Formula; System; Method; Ga–F distance (bond broken in the reaction) [angstrom]; Bond order (Mayer) of the Ga–F bond broken on going from reactants to products; B–H distance (bond broken in the reaction) [angstrom]; Bond order (Mayer) of the B–H bond broken on going from reactants to products; Ga–H distance (bond formed in the reaction) [angstrom]; Mayer bond order (MBO) of the Ga–H bond created during the reaction
prereaction complex for the ligand exchange GaH2F(g) + BH3(g) → GaH3(g) + BH2F(g); S = 0; ωB97X-D3(BJ); 1.75; 0.99; 1.29; 0.51; 1.77; 0.43